Calculated properties

compound & space group & theory & distance between the nearest antimony and oxygen atoms [Å] & distance between the nearest calcium and oxygen atoms [Å] & distance between the nearest calcium and iodine atoms [Å] \\
\hline
CaSbO2I & P21/m & r²SCAN & 1.98 & 2.32 & 3.30 \\